Within HSE06, CsTl<sub>4</sub>I<sub>5</sub> [P4/m] is found to have a calculated minimum direct energy gap of 3.19 eV.
Within HSE06, Tl<sub>3</sub>NbO<sub>4</sub> [Imm2] is found to have a calculated minimum direct energy gap of 3.95 eV, a calculated density of 7.08 g/cm^3 and an energy relative to the most stable decomposition products of -28 meV/atom.
Within HSE06, Ba(BF<sub>4</sub>)<sub>2</sub> [P422] is found to have a calculated minimum direct energy gap of 9.52 eV.
Within HSE06, NaZnP [P4/nmm] is found to have a calculated minimum direct energy gap of 1.73 eV, a calculated density of 3.50 g/cm^3 and an energy relative to the most stable decomposition products of -83 meV/atom.
SbNH<sub>3</sub>Cl<sub>5</sub> [P1] was studied in HSE06, where its calculated minimum direct energy gap equals 4.56 eV.
CaY<sub>2</sub>HfO<sub>6</sub> [R3] was studied in HSE06, where its calculated minimum direct energy gap equals 6.47 eV and its energy relative to the most stable decomposition products equals 37 meV/atom.
spinel CoFe2O4 [Fd-3m] was studied in r2SCAN+U, where its calculated minimum direct energy gap equals 1.78 eV.
Cs<sub>2</sub>AsBrCl<sub>4</sub> [Cm] was studied in HSE06, where its calculated minimum direct energy gap equals 4.15 eV.
Within HSE06+D3, KTiF<sub>4</sub> [P4/mmm] is found to have a calculated minimum direct energy gap of 3.28 eV and a calculated density of 2.73 g/cm^3.
Within r2SCAN+rVV10, Pb(AsF<sub>6</sub>)F<sub>2</sub> [C2/m] is found to have a calculated minimum direct energy gap of 3.44 eV.
Li<sub>4</sub>Ba<sub>3</sub>Ge<sub>2</sub>N<sub>6</sub> [C2/m] was studied in r2SCANh, where its calculated minimum direct energy gap equals 3.07 eV and its calculated density equals 5.27 g/cm^3.
calcium ferrite-type SrSm<sub>2</sub>O<sub>4</sub> was studied in HSE06 (remark: 4f levels left out), where its calculated minimum direct energy gap equals 5.00 eV.
Within PBE, NaLiTe [P6<sub>3</sub>/mmc] is found to have a calculated minimum direct energy gap of 2.08 eV.
Within r²SCAN, NaNbSe2 [P63/mmc] is found to have a calculated minimum direct energy gap of 1.31 eV.
Within HSE06, TlLuYCl7 [R3] is found to have a calculated minimum direct energy gap of 5.69 eV, a calculated density of 3.98 g/cm^3 and an energy relative to the most stable decomposition products of 27 meV/atom.
Li<sub>3</sub>BAs<sub>2</sub>Se<sub>8</sub> [P1] was studied in r²SCAN, where its calculated minimum direct energy gap equals 1.28 eV.